α-Al2O3, interstitial Zn (Zn_i) diffusion, path: the lowest for long-range travel, charge +2 by HSE06 (remark: a rival form or path lies close; not checked against measurements) → migration volume (positive if pressure raises the barrier) 9.3 Å^3, strain derivative of the migration barrier for biaxial strain in the (001) plane (tensile positive) 18 meV/%, smallest signed change in migration barrier per unit tensile strain over all orientations, uniaxial stress along [100] -18 meV/%, (∂Em/∂ε)_max over orientations, uniaxial stress along [100], tension positive 27 meV/%